Simulation summary

crystal; symmetry; system; theory; temperature of the first symmetry change of the time-averaged structure in molecular dynamics with a DFT-corrected potential [K]
La17GdO24Cl6; P2/m; temperature: 1200; PET-OMat corrected by r2SCAN, by heating in classical dynamics; 112